Simulation summary

Ba3GeO4 [Pmn21, orthorhombic] | r²SCAN shifted to the HSE06 gap | n(0): 2.01 | electronic dielectric constant: 4.03 | real refractive index (589 nm): 2.08 | double refraction at long wavelengths: 0.128 | birefringence at a wavelength of 589 nm: 0.192 | Abbe number: 17
C12H15N5O8 [P-1] | r²SCAN+rVV10 shifted to the HSE06 gap | n(0): 1.72 | electronic dielectric constant: 2.97 | real refractive index (589 nm): 1.77 | double refraction at long wavelengths: 0.450 | birefringence at a wavelength of 589 nm: 0.515 | Abbe number: 22
TiIrZnGa [F-43m, cubic] | r²SCAN shifted to the HSE06 gap | n(0): 4.82 | electronic dielectric constant: 23.3 | real refractive index (589 nm): 6.78 | E_onset (direct absorption, α = 1/μm): 1.12 eV | calculated absorption threshold measured from the band-gap energy: 0.43 eV | E_onset (direct absorption, α = 10/μm): 1.59 eV
Rb4Y3InO8 [R-3m, rhombohedral] | r²SCAN shifted to the HSE06 gap | n(0): 1.85 | electronic dielectric constant: 3.41 | real refractive index (589 nm): 1.88 | double refraction at long wavelengths: 0.064 | birefringence at a wavelength of 589 nm: 0.069 | Abbe number: 37